Formula & Space group & Case & Theory & Remark & Result \\
\hline
am-SiO$_{2}$ with a surface OH concentration of 4.1 per nm² & - & surface O atom (bonded to Si, and to Mo of the adsorbate; level with the adsorbate-free surface's top heavy atom) beside the adsorbed product of the step O-H* + O-MoCl4* → (O)2MoCl3* + HCl (earlier: MoCl5 binds at O-H and loses Cl as HCl), coverage 0.69 per nm² & PBEsol ΔSCF on r2SCAN+rVV10 geometries & its lab check passed, but had no case like this; one small patch, and a learned potential made the glass; the surface is metastable, as it has a lower form; the product may have lower forms & O 1s BE (vs. E$_{vac}$ of the adsorbate-free surface, one-point calibration to experiment) 538.72 eV; O 1s BE shift from the substrate signal 0.56 eV \\
initially bare rutile GeO2(110), after replacing 0.9 O per nm² by S & - & 1.07 nm² cell & r2SCAN+rVV10 & sensitive to the slab's thickness & number of severed backbonds in the slab cell 0 \\
4H-SiC(0001), with one OH on each top Si atom & - & ordered monolayer of the aminosilane C15H35NSi (O-H* + R-SiMe2(NMe2) → O-SiMe2R* + HNMe2, R = undecyl) & r2SCAN+rVV10 on rev-vdW-DF2 geometries & not checked against measurements; on the hexagonally stacked one of this polytype's two terraces; a small difference, which magnifies errors; at one density or more, the reference surface relaxed to a lower form & reaction energy per additional molecule as coverage goes from 2.44 to 3.05 nm⁻² (negative if favourable) -0.7 eV \\
α-beryllium oxide & - & Ta$_\text{i}$, in the growth that favours it most, with chemical potentials relative to the elements of 0 eV for Ta & r2SCAN with HSE06 band edges & a lower state may be missing; not converged with the cell's size; an unsure finite-size correction; not checked against measurements & defect formation energy at the valence band maximum (q = -3) 39.47 eV; defect formation energy at the valence band maximum (q = -4) 48.81 eV; defect formation energy at the valence band maximum (q = -5) 58.08 eV \\
HZO (HfZrO$_{4}$) & Pc & W$_\text{Hf}$-Sr$_\text{Hf}$ complex, polar orthorhombic phase, Hf and Zr in alternate (001) planes, charge -2, spin 1, about C1 symmetry, nucleus: O with 1 Zr at 1.97 Å, 1 W at 2.00 Å and 1 Sr at 2.26 Å, 2.0 Å from the atom with the most spin & DD-PBE0 on HSE06 geometries & - & isotropic ¹⁷O HFCC -0.34 MHz; anisotropic ¹⁷O hyperfine coupling constant b (A∥ = a + 2b) -2.85 MHz; nuclear quadrupole coupling constant of ¹⁷O -2.75 MHz; atomic spin population (Voronoi partitioning) 0.085 electrons \\
SiH$_{2}$CH$_{3}$ adsorbed on the Si-terminated Mo$_{3}$Si(110) surface precovered with 8.9 Si atoms/nm² & - & 1.35 nm² cell & optB88-vdW//rev-vdW-DF2 & the same calculation in rev-vdW-DF2 missed its lab check on clean surfaces & formation energy taking CH$_{4}$(g), SiH$_{4}$(g) and H$_{2}$(g) as reference states -0.64 eV; change in adsorption energy relative to the clean surface (positive = weaker binding) 0.26 eV \\
a-InZnO (In:Zn = 1:5) & - & In atom (with a share of the trapped electrons; neighbours O at 2.15, 2.22, 2.25 and 2.49 Å; nearest metal Zn at 2.61 Å; 2.44 Å from the defect) at an O vacancy holding one H (charge -1; as H on metal; the missing O was bonded to 2 In and 2 Zn; nearest metals Zn at 1.8 Å, In at 2.3 Å, In at 2.4 Å, Zn at 2.7 Å and Zn at 3.6 Å) & r2SCAN & not checked against measurements; a learned potential made the glass; it may ionize in a larger cell; metals trap two of the electrons, and in HSE06 such forms are almost never as stable as charge +1; without the cell's charged background, about 0.2 eV higher per unit of positive charge; with the core hole its sign may differ & initial-state In 1s core-level binding energy shift relative to the In average in the defect-free film 0.12 eV; initial-state contribution to the In 1s binding energy shift, referenced to the same atom with no defect present -0.08 eV \\
single Zr atom adsorbed at the B step edge (triangular microfacet) of Ru(0001) & - & - & transition-state theory on PBEsol & the same calculation in r2SCAN+rVV10 missed its lab check on barriers; the prefactor is assumed, and may be tenfold off & Γ$_{ex}$ per path for step descent at 25 °C 0.61 s⁻¹; Γ$_{ex}$ per path for step descent at 100 °C 220 s⁻¹; Γ$_{ex}$ per path for step descent at 250 °C 170000 s⁻¹; Γ$_{ex}$ per path for step descent at 400 °C 7e+06 s⁻¹ \\
NbSi2 & P6222 & Zn migration by the vacancy mechanism, on Si's site, paired with a vacancy of Si & PBEsol on r2SCAN geometries & the same calculation in r2SCAN missed its lab check & Q at fixed vacancy concentration 0.82 eV \\
amorphous-phase InGaZnO$_{4}$ & - & reaction In-O + HCl → In-Cl + H-O of one molecule with one In-O bond, at one 2.2 Å bond picked as typical, with the attacked In bonded to 5 O, and the leaving O to 2 Zn and 2 In at angles of 103°, 104° and 105° to the bond, before the molecule comes & r2SCAN+rVV10 & a learned potential made the glass & Bader charge on In at the site of attack 1.90 e; Bader charge of the leaving oxygen -1.26 e \\
oxygen-doped c-BN (F-43m) (O on 1.56% of N sites, 1.3×10²¹ O atoms per cm³) & - & periodic array of neutral dopants, at the undoped r2SCAN lattice, no spin-orbit coupling & TASK on r2SCAN geometries & the same calculation in HSE06 missed its lab check & electron optical mass (pristine host, rigid-band model, same carrier concentration) 0.397 m_0; bare plasma energy for the same number of electrons in the rigid bands of the undoped host 2.15 eV \\
bare amorphous Al2O3 & - & etch step *AlBr + HBr(g) → *AlBr-Br + H (on 1 Br) (HBr splitting its H-Br bond; once the site has reacted with 1 HBr), at a site with one Al that starts bonded to O at 1.71, O at 1.79, O at 1.82 and Br at 2.27 Å, 1.11 nm² cell & RPBE//r2SCAN+rVV10 & not checked against measurements; a lower path may exist; one patch of a glass that a learned potential made; other bonds change too; the product isn't quite the equation's & E$_{a}$,rev 0.73 eV \\
V_O in a-In-La-O (In:La = 5:1) & - & mean over 6 sites with 3 In + 1 La around the O site & HSE06 & a learned potential made the glass; not checked against measurements; the RPA puts such levels lower in energy; some of its traps are shallow in r2SCAN, and may ionise in a larger cell; at some sites another trap is over 1 eV lower & transition level (2+/0) below E$_{c}$ -0.40 eV \\
OH-covered amorphous HfO$_{2}$ (6.7 nm⁻²) whose OH was then replaced by Cl at 0.8 nm⁻² & - & recoil ejection of HfCl from the surface, kick along the outward normal to the group HfCl as a whole, which has 6 Hf-O bonds to the surface and whose Hf lies 2.19 Å below the highest atom, 1.19 nm² cell at 0 K, one trajectory after a recoil of 14.72 eV, the departing fragment being the kicked atoms with any ligands that hung on them, less any that have broken away & r2SCAN molecular dynamics & may be off, as the trajectory didn't conserve energy well; a learned potential made the glass & Δz(t = 148.58 fs) of the outgoing fragment 3.51 Å; Δz(t = 185.18 fs) of the outgoing fragment 4.00 Å; Δz(t = 217.18 fs) of the outgoing fragment 4.50 Å; Δz(t = 251.39 fs) of the outgoing fragment 5.01 Å; Δz(t = 287.3 fs) of the outgoing fragment 5.52 Å \\
bare W(110) surface & - & band of the antisymmetric W-O stretch of O bonded to three W (2 modes per cell) at the reacting site after the step MoO2Cl2 → MoOCl2* + O*, 1.1 nm² cell & r2SCAN+rVV10 & the product may have lower forms & mean length of the bonds involved in the stretch 2.070 Å; bond-parallel Cartesian force constant k$_{∥}$ between the two bonded atoms 7.1 eV/Å² \\
the reaction SiH3F* → SiH3* + F* on Ir(100) & - & - & r2SCAN+rVV10//rev-vdW-DF2 & the same calculation in rev-vdW-DF2 missed its lab check; it probably has a faster way to split; only an estimate, as no saddle converged; a reactant or product has no intact minimum & energy of the activated complex relative to the reactant in the gas phase -0.18 eV \\
In$_{2}$O$_{3}$ with an amorphous structure & - & In atom (bonded to 5 O; 3.42 Å from the defect) at an O vacancy (charge 0; the missing O was bonded to 4 In; nearest metals In at 1.7 Å, In at 2.0 Å, In at 2.3 Å, In at 2.7 Å and In at 3.4 Å) & HSE06 on r2SCAN geometries & such values missed their lab check, which had only other elements; a learned potential made the glass & C_Q(¹¹⁵In) 334 MHz \\
reaction MoH* + H* → Mo* + H2* on Mo/Si-terminated tetragonal MoSi2(110) & - & - & optB88-vdW//rev-vdW-DF2 & this method puts whole depositions too far uphill & ΔE of reaction with adsorbates at infinite separation 0.18 eV \\
2×1 reconstruction of the clean Ge(001) surface & - & reaction B(CH3)3(g) → B(CH3)2* + CH3* (dissociative adsorption; the two halves go to the two atoms of one dimer) at whichever two nearby dimer atoms give the lowest path (bare Ge and bare Ge), 2.56 nm² cell & transition-state theory on rev-vdW-DF2//r2SCAN+rVV10 & r2SCAN+rVV10 missed its lab check on barriers & log10(rate/s⁻¹) per free site from the gas at 1 Torr, 300 °C -2.4; log10(rate/s⁻¹) per free site from the gas at 1 Torr, 400 °C -2.0; log10(rate/s⁻¹) per free site from the gas at 1 Torr, 500 °C -1.7; log10 of the rate constant in s⁻¹ from the adsorbed state at 300 °C 6.2; log10 of the rate constant in s⁻¹ from the adsorbed state at 400 °C 7.1; log10 of the rate constant in s⁻¹ from the adsorbed state at 500 °C 7.8 \\
F2 adsorbed on bare GaN(10-10) & - & coverage 1.01 per nm², reacted: split into 2 × F (on Ga), 1 F-F bond opened & RPBE-D3//r2SCAN+rVV10 & not checked against measurements & ΔE$_{ads}$, reactive, from the gas phase (exothermic < 0) -5.09 eV \\
monolayer of MoS2, then modified (S replaced by 2 O: 2.9 per nm²) & - & recoil ejection of MoO from the surface, kick along the outward normal to the group MoO as a whole, which has 1 Mo-S and 3 Mo-O bonds to the surface and whose Mo lies 1.53 Å below the highest atom, 1.40 nm² cell at 0 K & r2SCAN & - & mean Bader charge on the bonded S neighbors before the kick -0.69 e \\
a bilayer of α-In2Se3-type In2S3 (fourfold side down) on α-In2Se3-type In2S3 (fourfold side up) sliding from AcBbA BcCaB to AcBbA CaAbC stacking & - & at +4% biaxial strain, sites lettered from the bottom, anions in capitals & r2SCAN+rVV10 & not checked against measurements & in-plane lattice constant held at that of the equally strained single layer 4.022 Å; unsigned potential step across a free-standing α-In$_{2}$Se$_{3}$-type In$_{2}$S$_{3}$ layer on this lattice 1.552 V; change in the vacuum-to-vacuum electric potential difference, top minus bottom -135.8 mV; switchable out-of-plane polarization P_2D (half the absolute change in dipole per area) 0.601 pC/m; interlayer binding energy E$_{b}$ 15.80 meV/Å^2; maximum lateral force per unit area during interlayer sliding 451 MPa \\
gas-phase reaction of RuCl2(CO)2 with SiH2Cl2 giving the oxidative-addition product Ru(SiH2Cl)Cl3(CO)2 & - & - & transition-state theory with Eckart tunneling on r2SCAN-D4//ωB97X-D3(BJ) (ωB97X-V for some structures) & the same calculation in ωB97M-V missed its lab check on rates; a lower saddle may exist; needs a change of spin, so may be far slower; may be far slower at low pressure; a path in another spin may be far faster & log10 of the high-pressure rate constant k$_{∞}$ (cm³ molecule⁻¹ s⁻¹) on the triplet potential energy surface at T = 100 °C -35.0; log10 of the high-pressure rate constant k$_{∞}$ (cm³ molecule⁻¹ s⁻¹) on the triplet potential energy surface at T = 200 °C -30.6; log10 of the high-pressure rate constant k$_{∞}$ (cm³ molecule⁻¹ s⁻¹) on the triplet potential energy surface at T = 300 °C -27.7; log10 of the high-pressure rate constant k$_{∞}$ (cm³ molecule⁻¹ s⁻¹) on the triplet potential energy surface at T = 400 °C -25.7 \\
zinc-blende gallium arsenide & - & O$_\text{As}$-As$_\text{Ga}$ complex, charge -1 & r2SCAN & - & Bader partial charge q on one arsenic atom lying 1.4 Å from the defect center 0.09 e; Bader partial charge q on one gallium atom lying 2.2 Å from the defect center 0.69 e; ⟨q$_{Bader}$⟩ over 2 Ga atoms at 2.6 Å from the defect centre 0.96 e; Bader charge on a single As atom at 3.5 Å from the defect centre, the lower of 2 distinct values there -0.58 e; q$_{Bader}$(As) at 3.5 Å from the defect centre (mean of 2 atoms, higher-valued of 2 distinct sets there) -0.52 e; Bader partial charge q on one arsenic atom lying 3.8 Å from the defect center -0.68 e \\
Gd,Si-codoped polar orthorhombic (Pca2_1) Hf$_{0.5}$Zr$_{0.5}$O$_{2}$ with Gd on 6.25% and Si on 3.12% of the cation sites and compensating vacancies on 1.56% of the O sites & - & stress-free, one quasi-random Zr15Hf14Gd2SiO63 cell & r2SCAN & not checked against measurements; 4f levels left out & calculated band gap (counting any defect levels) 4.17 eV \\
tetragonal zirconium silicate (ZrSiO$_{4}$) & I4$_{1}$/amd & La$_\text{Zr}$-La$_\text{Zr}$ complex, charge -1, spin 1/2, about Cs symmetry, nucleus: Zr with 8 O at 2.08 to 2.32 Å, 4.53 Å from the atom with the most spin & PBEsol on HSE06 geometries & - & ⁹¹Zr nuclear quadrupole coupling constant (NQCC) -22.7 MHz; atomic spin population (Voronoi partitioning) -0.003 electrons \\
dissociation of adsorbed C$_{2}$H$_{6}$ into 2 adsorbed CH$_{3}$ on Rh(100) & - & - & rev-vdW-DF2 & not checked against measurements & ΔE of reaction with adsorbates at infinite separation 0.10 eV \\
a-InGaO (In:Ga = 3:1) & - & O atom (neighbours Ga at 1.86 Å (which has 4 O), Ga at 1.94 Å (5 O), In at 2.23 Å (3 O); 2.61 Å from the defect) at an O vacancy with one H 2.6 Å away (charge -1; as H on metal; the missing O was bonded to 3 In; the metals nearest to the vacant site are In at 1.6 Å, In at 2.2 Å, In at 2.5 Å, In at 2.8 Å and Ga at 3.0 Å) & HSE06 ΔSCF on r2SCAN geometries & not checked against measurements; a learned potential made the glass; it may ionize in a larger cell; metals trap two of the electrons, and in HSE06 such forms are almost never as stable as charge +1; without the cell's charged background, about 0.2 eV higher per unit of positive charge & oxygen 1s core-level binding energy minus its mean value in the film without defects 0.15 eV \\
O vacancy near the interface of monoclinic HfO$_{2}$ with its (001) face on amorphous SiO$_{2}$ & - & 0.8 Å into the monoclinic HfO2 from interface 2, at a site bonded to 2 Hf & HISS & one site in one model; a lower state of another sort isn't counted; the same calculation in HSE06 missed its lab check & U_eff = E(q+1) + E(q−1) − 2E(q) at q = +1 0.63 eV \\
C & Fd-3m & Pd on C's site, charge +1, spin 1/2, about C3v symmetry, nucleus: C with 4 C at 1.49 to 1.56 Å and 1 Pd at 2.51 Å, 1.49 Å from the atom with the most spin, mean of 3 alike & r2SCAN on HSE06 geometries & - & atomic spin population (Voronoi partitioning) -0.003 electrons \\
the gas-phase oxidative addition Cu(hfac) + N2H4 → Cu(hfac)(NH2)2 & - & hfac: hexafluoroacetylacetonate & PW6B95-D3(BJ)//ωB97X-D3(BJ) & the same calculation in ωB97M-V missed its lab check on activation energies; spin-contaminated & Δ‡H at 298 K (singlet PES, referenced to separated reactants) 21.3 kJ/mol \\
breaking of the Si–O bond of Si(OH)$_{2}$–O by water, with NH$_{3}$ as helper, in aqueous solution, in the Si(OH)$_{2}$O(SiH$_{2}$O)$_{4}$ ring representing SiO$_{2}$ & - & 3 further explicit waters, etchant at 1 mol/L, associative path & r2SCAN-D4/SMD//B3LYP-D4 & this method missed its lab check & reactant-complex free energy at 25 °C, referenced to the free reactants -6.6 kJ/mol; G(TS1) − G(separated reactants) for Si–O bond formation with H transfer at 25 °C 34.2 kJ/mol; free energy of the adduct intermediate relative to the isolated reactants at 25 °C 28.1 kJ/mol; Gibbs free energy of TS2 (Si–O bond cleavage) relative to the separated reactants at 25 °C 49.3 kJ/mol; Gibbs free energy of the product complex relative to the separated reactants at 25 °C 2.2 kJ/mol \\